First-principles data

| crystal | symmetry | case | functional | remark | result |
|---|---|---|---|---|---|
| amorphous mixed oxide of indium, gallium and zinc in the atomic proportions 1:4:1 | - | In atom (bonded to 6 O; 4.00 Å from the defect) at an O vacancy holding two H (charge +2; as one H on metal and a hydroxyl; the missing O was bonded to 2 Ga and 1 Zn; nearest metals Ga at 1.8 Å, Ga at 1.9 Å, Zn at 2.6 Å, Ga at 2.9 Å and Ga at 3.7 Å) | HSE06 on r2SCAN geometries | such values missed their lab check, which had only other elements; a learned potential made the glass | ¹¹⁵In quadrupolar coupling constant C_Q -265 MHz |
| the transition state in the aqueous oxidation of the Si-Si bond of SiH(SiH3)2-SiH3 (a cluster model of silicon) by H2O2 with HCl | - | 3 further explicit waters, etchant at 1 mol/L, its parts already together, one-step oxidation; at this point: 2 Si-O bonds form, Si-Si breaks, O-O breaks and 2 H transfers | B3LYP-D4/C-PCM | - | Si-Si bond distance (bond to the leaving group) 2.455 Å; magnitude of the imaginary vibrational frequency 564 cm⁻¹; Si-O distance (forming bond) 2.614 Å; angle between the incoming and leaving groups at the reaction center 42 degrees |
| amorphous mixed oxide of indium, gallium and zinc in the atomic proportions 2:1:2 | - | O atom (bonded to 3 In; 3.03 Å from the defect) at an O vacancy holding one H (charge +1; as H on metal; the missing O was bonded to 2 Ga and 1 Zn; nearest metals Ga at 1.7 Å, Zn at 2.1 Å, Ga at 2.8 Å, Zn at 2.9 Å and In at 3.4 Å) | HSE06 on r2SCAN geometries | such values missed their lab check; a learned potential made the glass; includes a lasting rearrangement of the glass | ¹⁷O quadrupole coupling constant (C_Q) 4.46 MHz |
| amorphous In-Ga-Zn oxide (In:Ga:Zn = 1:1:2) | - | O atom (bonded to 1 In and 3 Zn at 1.91 to 2.19 Å), defect-free, quenched sample 8 | LAK on r2SCAN geometries | such values missed their lab check; a learned potential made the glass | ¹⁷O quadrupole coupling constant (C_Q) 1.15 MHz |
| second transition state in the aqueous cleavage of the Si-Si bond of SiHF2-SiH3 (a cluster model of silicon) by HF with H3O⁺ | - | 3 further explicit waters, etchant at 1 mol/L, its parts already together, associative path; at this point: Si-Si breaks and H transfer | B3LYP-D4/C-PCM | - | Si-Si bond distance (bond to the leaving group) 2.973 Å; magnitude of the imaginary vibrational frequency 175 cm⁻¹ |
| nickel monoaluminide | Pm-3m, #221 | La atom occupying an Al lattice site | RPBE on r2SCAN geometries | not checked against measurements | dissolution energy of La with elemental bulk La and Al as reference states 3.56 eV |
| amorphous mixed oxide of indium, gallium and zinc in the atomic proportions 2:3:1 | - | O atom (bonded to 1 In and 2 Ga; 3.34 Å from the defect) at an O vacancy (charge +2; the missing O was bonded to 2 Ga and 1 Zn; nearest metals Zn at 2.2 Å, In at 2.5 Å, Ga at 2.7 Å, Ga at 3.0 Å and Zn at 3.2 Å) | DFT-r2SCAN | not checked against measurements; a learned potential made the glass; without the cell's charged background, about 0.2 eV higher per unit of positive charge; with the core hole its sign may differ | ΔEB(O 1s, initial state) with respect to the pristine-film O average -0.08 eV; O 1s BE shift (initial state only, same atom, defective minus pristine) 0.14 eV |
| Ru(dmbd)(CO) adsorbed on Al/Ru-terminated RuAl(110) | - | dmbd: 2,3-dimethylbutadiene | rev-vdW-DF2 | - | shortest adsorbate-to-substrate Ru–Al bond distance 2.54 Å; minimum Ru-Ru bond length between adsorbate and surface 2.70 Å; shortest adsorbate-to-substrate C–Ru bond distance 2.03 Å; shortest adsorbate-to-substrate C–Al bond distance 2.52 Å; shortest adsorbate-to-substrate O–Ru bond distance 2.24 Å; max. Ru-C bond length (adsorbate) 2.21 Å |